- ordered Hf0.5Zr0.5O2 (space group Pc), magnesium–tantalum complex (Mg_Hf–Ta_Hf), polar orthorhombic phase, Hf and Zr in alternate (001) planes, charge -2, spin 1/2, about C1 symmetry, nucleus: Mg with 6 O at 2.07 to 2.30 Å, part of the defect, 3.59 Å from the atom with the most spin: HSE06 (remark: the isotropic part lacks core polarization) principal ²⁵Mg hyperfine value (smallest in size) 0.10 MHz, principal ²⁵Mg hyperfine value (middle in size) 0.11 MHz, principal ²⁵Mg hyperfine value (largest in size) -0.18 MHz